DFT results

[SevenNet-l3i5 (machine-learned potential)] Sr4TaNb3O14 (space group Amm2): highest zone-centre vibration of the computed cell = 818.6 cm⁻¹
[PET-OMAD-S (machine-learned potential)] SrCa5V4O14 (space group Amm2): highest zone-centre vibration of the computed cell = 813.0 cm⁻¹
[PET-OMat-S (machine-learned potential)] Ca4MgCo3S8 (space group Fmm2): highest zone-centre vibration of the computed cell = 419.5 cm⁻¹, energy of mixing from CaMgS2 and CaCoS2 in the Pmmn structure = 47.02 meV/atom
[r²SCAN] Np4AsP3 (space group Im-3m) (remark: doubtful): highest zone-centre vibration of the computed cell = 217.9 cm⁻¹
[PET-MAD-S 1.6 (machine-learned potential)] Zr3Pd2Pt2As4 (space group Fmm2): highest zone-centre vibration of the computed cell = 236.6 cm⁻¹, energy of mixing from Zr3Pt4As4 and Zr3Pd4As4 in the I-42m structure = 5.622 meV/atom
[PBEsol] SrZrSbAsO8 (space group Cm): highest zone-centre vibration of the computed cell = 883.1 cm⁻¹
[PET-OMat-S (machine-learned potential)] AgCu2Al2In2 (space group Amm2): highest zone-centre vibration of the computed cell = 246.7 cm⁻¹
[PET-OMat-S (machine-learned potential)] Ca6VS4O4 (space group I4/mmm): highest zone-centre vibration of the computed cell = 446.9 cm⁻¹
[PBEsol] Pb6Te3SeS2 (space group Pmmm): highest zone-centre vibration of the computed cell = 197.3 cm⁻¹
[MACE-MPA-0 (machine-learned potential)] BaPb3Cu4Te8 (space group I4mm): highest zone-centre vibration of the computed cell = 157.9 cm⁻¹
[PET-OMAD-S (machine-learned potential)] Mg15Rh3Cu2Hg (space group C2/m): highest zone-centre vibration of the computed cell = 332.5 cm⁻¹, energy of mixing from Mg5RhCu and Mg5RhHg in the P4/mmm structure = 0.679 meV/atom
[MACE-MPA-0 (machine-learned potential)] Sr2HfZrO6 (space group I4/m): highest zone-centre vibration of the computed cell = 775.0 cm⁻¹